First-principles data

Within HSE06 (partly with r2SCAN force constants) + T-matrix and Boltzmann transport, a substitutional strontium atom in cubic diamond (carbon) (q = +1, 2S = 3, no scattering by free electrons or holes) (remark: the same calculation in r2SCAN missed its lab check on dopants that give free carriers; leaves out scattering by the defect's spin or reorientation; rough, as it's largely extrapolated to long waves; from a small supercell, whose images affect the defect strongly) is found to have a lattice thermal conductivity at 300 K (1e21 defects/cm³) of 104 W/(m K).